{"compound": "Sn2GeF8", "space_group": "C2/m", "system": "(100) surface, ending in Sn over 3 F, from the bulk band edges", "method": "HSE06", "E_vac − E_VBM [eV]": 7.14}
{"compound": "BaPt2S3", "space_group": "P41212", "system": "Cl on S's site, site 8b at 0.17 0.26 0.75, in the growth that favours it most", "method": "r2SCAN with HSE06 band edges", "formation energy at the VBM for charge state +1 [eV]": 0.71, "formation energy at the VBM for charge state -1 [eV]": 3.81}
{"compound": "(010) InGa₃N₄ surface", "space_group": "Cm", "system": "terminated by InGa₃N₄ over InGa₃N₄", "method": "r2SCAN", "outward shift δz of outer In atoms with respect to mid-slab [Å]": 0.06}
{"compound": "Mg₃(BO₃)₂", "space_group": "Pnnm", "system": "Mgᵢ defect, in the growth environment that most promotes this defect", "method": "r2SCAN with HSE06 band edges", "remark": "further charges may be stable", "formation energy at the VBM for charge state +2 [eV]": -5.54, "formation energy at the VBM for charge state 0 [eV]": 4.83}
{"compound": "Ba3CaSb2O9", "space_group": "C2/c", "system": "(001) surface, ending in half a plane of BaO over O and Sb, from the bulk band edges", "method": "r2SCAN", "E_vac − E_CBM [eV]": 1.95}
{"compound": "zincblende ZnS", "space_group": "F4̄3m", "system": "Al_Zn defect, in the growth environment that most promotes this defect", "method": "r2SCAN with HSE06 band edges", "remark": "further charges may be stable", "formation energy at the VBM for charge state +1 [eV]": -1.99, "formation energy at the VBM for charge state 0 [eV]": 1.34, "formation energy at the VBM for charge state -1 [eV]": 5.45}
{"compound": "monoclinic HfO₂", "system": "nearest-neighbor In_Hf–Lu_Hf pair", "method": "r2SCAN", "E_b (positive = bound) for In_Hf⁻ + Lu_Hf⁻ ⇌ (In_Hf-Lu_Hf)²⁻ [eV]": -0.16}
{"compound": "α-quartz SiO₂", "system": "nearest-neighbor C_O–C_O pair", "method": "r2SCAN", "remark": "C_O–C_O(-4) may not be converged", "E_b (positive = bound) for C_O²⁻ + C_O²⁻ ⇌ (C_O-C_O)⁴⁻ [eV]": -2.27}
{"compound": "BiZn₂VO₆", "space_group": "P1̄", "system": "Vac_V defect", "method": "HSE06", "(−/2−) double acceptor level above the valence band [eV]": 2.17, "(−/2−) double acceptor level below the conduction band [eV]": 1.87}
{"compound": "Mg3VO4", "space_group": "P2/c", "system": "(10-1) surface, ending in Mg3VO4 over Mg3VO4, from the bulk band edges", "method": "r2SCAN+U", "E_vac − E_CBM [eV]": -0.18}
{"compound": "(110) BaCoF₄ surface", "space_group": "Cc", "system": "terminated by F over Ba and F", "method": "r2SCAN+U", "γ_avg [J m⁻²]": 0.62, "empty surface state depth below E_C [eV]": 0.35, "tensile surface stress averaged over both faces and all in-plane directions [N/m]": 0.4}
{"compound": "(100) Li₂AuGe surface", "space_group": "F4̄3m", "system": "terminated by half a layer of LiAu over LiGe", "method": "r2SCAN", "outward shift δz of outer Li atoms with respect to mid-slab [Å]": 0.04, "outward shift δz of outer Au atoms with respect to mid-slab [Å]": -0.52}